diamond cubic Si (Fd-3m), vacancy of Si next to a vacancy of Si, charge -1, spin 1/2, about Cs symmetry, nucleus: Si with 3 Si at 2.37 to 2.44 Å, 4.36 Å from the atom with the most spin, mean of 2 alike; PBEsol on HSE06 geometries (remark: the ground state is unsure; may not be the lowest state of this charge; another electronic state than HSE06's; may be spin-contaminated; not the lowest state that a search found); net spin on the atom (in its Voronoi cell) 0.094 electrons